First-principles data

Task: estimate the r²SCAN+rVV10 result for α-PbO2-type TiO2 with 1 P for Ti and 1 N for O in 16 formula units (lowest arrangement found, stress-free, space group P1) (remark: not checked against measurements; the α-PbO2-type cell's phonons weren't tested).
Answer: average Ti–ligand bond length 1.937 angstrom, ECoN(Ti) 5.4, average P–ligand bond length 1.572 angstrom and ECoN(P) 3.9